Task: estimate the HSE06 hybrid DFT result for Y$_2$Cu$_2$O$_5$ (space group Pna2$_1$).
Answer: calculated band gap 3.61 eV

Task: estimate the HSE06 hybrid DFT result for K3SbS4 (space group Cmc21).
Answer: calculated band gap 3.39 eV

Task: estimate the HSE06 hybrid DFT result for LaInS$_2$ (space group R$\bar{3}$m).
Answer: calculated band gap 1.97 eV

Q: What does HSE06 hybrid DFT give for RaIBr (space group P4/nmm)?
A: The calculated band gap is 4.56 eV.